Task: estimate the r²SCAN result for an O atom (bonded to 3 In and 2 Zn; 3.64 Å from the defect) at interstitial H (charge +1; as a hydroxyl; nearest metals Zn at 2.4 Å, Zn at 2.5 Å, Ga at 2.6 Å, In at 2.8 Å and Zn at 2.8 Å) in a-InGaZnO$_{4}$ (cooling rate 270 K/ps) (remark: not checked against measurements; a learned potential made the glass; includes a lasting rearrangement of the glass; without the cell's charged background, about 0.2 eV higher per unit of positive charge; with the core hole its sign may differ).
Answer: ΔE$_{B}$(O 1s, initial state) with respect to the pristine-film O average -0.13 eV and defect-induced initial-state shift in the O 1s binding energy of the same atom 0.14 eV

Q: What does r2SCAN+rVV10 give for the reaction OH* + Hthd → thd* + H2O (Hthd = 2,2,6,6-tetramethyl-3,5-heptanedione (enol)) on amorphous HfO$_{2}$ surface bearing 6.7 OH groups per nm² (2.39 nm² cell) (remark: not checked against measurements; one patch of a glass that a learned potential made)?
A: The energy of the adsorbed products relative to the separated reactants is -1.51 eV.

Task: estimate the optB88-vdW//rev-vdW-DF2 result for the reaction MoH2(EtCp)2(g) + 28/3 O3(g) → Mo(s) + 14 CO2(g) + 10 H2(g) (remark: this method missed its lab check, putting depositions too far uphill).
Answer: ΔE$_{el}$ for the reaction -67.24 eV, ΔG at 200 °C with each gas at 1 bar -76.75 eV, ΔG at 300 °C with each gas at 1 bar -78.47 eV and ΔG at 400 °C with each gas at 1 bar -80.20 eV

Q: What does r2SCAN ΔSCF on r2SCAN+rVV10 geometries give for a C atom (in C3H7O2Si; bonded to H and 2 O) of the adsorbed product of the step O-SiMe2(NMe2)* + HCOOH → O-SiMe2(O2CH)* + HNMe2 (earlier: SiMe2(NMe2)2 binds at O-H and loses NMe2 as HNMe2) on α-cristobalite SiO$_{2}$(101) with 4.9 Q³ silanols/nm² (coverage 0.61 per nm²) (remark: not checked against measurements; the product may have lower forms)?
A: The initial-state part of the C 1s shift (relative to C bonded to H and 2 O in gaseous HCOOH) is 1.21 eV.

Task: estimate the optB88-vdW on rev-vdW-DF2 geometries result for an ordered monolayer of the carboxylic acid C13H26O2 (R-COOH → RCOO* + ½ H2, R = dodecyl) on clean ruthenium (0001) surface (3.97 molecules per nm², 1 per cell) (remark: not checked against measurements; noisy by about 0.05 eV).
Answer: Φ$_{bare}$ 5.32 eV

Task: estimate the rev-vdW-DF2//r2SCAN+rVV10 result for Mo(NMe2)4 adsorbed on Si(100)-(2×1), with one Cl on each dimer atom (coverage 0.85 per nm², intact) (remark: not checked against measurements; its spin isn't that in which it was relaxed; the gap nearly closes, so it's sensitive to the cell and method).
Answer: adsorbate binding energy E$_{b}$ (more negative = stronger binding) -1.02 eV